| Compound | Space group | Theory | Remark | Formation energy [eV/atom] |
|---|---|---|---|---|
| TiCo2Pt | P4/mmm, No. 123 | DFT-HSE06 | doubtful: it includes the strain energy of another functional's geometry | -0.6 |